Simulation summary

formula & case & theory & smallest Cl–Ti–N valence angle [deg] & max. bond angle Cl-Ti-N [deg] & bond angle ∠(N–Ti–N) [deg] \\
\hline
gaseous TiCl3(Me-amd)⁺ & doublet, cation of: trichloro(N,N'-dimethylacetamidinato)titanium & ωB97X-D3(BJ) & 88 & 147 & 59 \\